Task: estimate the PBEsol+DMFT result for a substitutional Hf impurity at the Ba site in tetragonal BaLaTi2O6 (space group #123) (1-in-4 replacement).
Answer: largest local d moment surviving at long times in the paramagnet 0.247 μB and largest instantaneous d-electron local moment 1.285 μB

Q: What does PBEsol+DMFT give for a substitutional Ag impurity at the Mn site (11-fold site) in hexagonal Mn2Ge (space group #194) (25% Ag doping)?
A: The largest local d moment surviving at long times in the paramagnet is 3.626 μB and the largest instantaneous d-electron local moment is 3.754 μB.

Task: estimate the PBEsol+DMFT result for cubic Mn7Fe9 (space group #221).
Answer: largest local d moment surviving at long times in the paramagnet 1.962 μB and largest instantaneous d-electron local moment 2.682 μB

Task: estimate the PBEsol+DMFT result for rhombohedral CsNiF3 (cesium nickel trifluoride) (space group #160).
Answer: largest local d moment surviving at long times in the paramagnet 1.936 μB and largest instantaneous d-electron local moment 1.952 μB